Calculated properties

r²SCAN + transition-state theory predicts that interstitial H in loosely packed, low-density amorphous InGaZnO₄ (4.75 g/cm³) (number of atoms: 168, sample index: 4) (remark: a learned potential made the glass; not checked against measurements) has a kinetic isotope effect for diffusion, DH/DD, at 100 °C of 3.6, a kinetic isotope effect for diffusion, DH/DD, at 200 °C of 2.5, a kinetic isotope effect for diffusion, DH/DD, at 300 °C of 2.1 and a kinetic isotope effect for diffusion, DH/DD, at 400 °C of 1.9.